Simulation summary

SnSe (P213); r²SCAN; density 5.58 g/cm^3; signed distance to the hull of all other phases (positive above) 42 meV atom⁻¹; cohesive energy per atom 3.31 eV/atom [experiment: SnSe (Pnma): cohesive energy 619 kJ/mol (heats of formation); SnSe (orthorhombic distorted rock salt, Pnma): density 6.18 g/cm³ (300 K)]
LaO2 (I4/mmm); r²SCAN; density 5.96 g/cm^3; signed distance to the hull of all other phases (positive above) 254 meV atom⁻¹; cohesive energy per atom 6.09 eV/atom; density of states at the Fermi level 0.21 per eV per atom
Sn4Sb (P-3m1); r²SCAN; density 5.70 g/cm^3; signed distance to the hull of all other phases (positive above) 22 meV atom⁻¹; cohesive energy per atom 3.10 eV/atom; density of states at the Fermi level 0.06 per eV per atom
La4Pt3 (R-3c, no. 167); r²SCAN; lowest plasma energy Ep over electric-field directions 2.01 eV; median-to-maximum ratio of the plasma frequencies along the three principal axes 0.95; solar-weighted absorptance of a planar surface 42 %; T_vis (daylight, 10 nm thick film) 42 %; plasmonic quality factor −ε1/ε2 at 350 nm 0.00; R at 350 nm 41 %
Mg3ZnO4 (Pm-3m, no. 221); DD-r2SCANH with spin-orbit coupling; difference between the lowest direct and fundamental band gaps (E_dir − Eg) in DD-r2SCANH 1.09 eV
BeGeB22As24 (P-42m, no. 111); r2SCAN+rVV10; ΔHf -0.1 eV/atom
ScTi2N3 (Immm, no. 71); r²SCAN; V/N 10 Å^3/atom
CdZnSi2As4 (I-4, no. 82); DD-RSH-CAM with spin-orbit coupling; offset of the lowest direct gap above the band gap calculated with DD-RSH-CAM 0.00 eV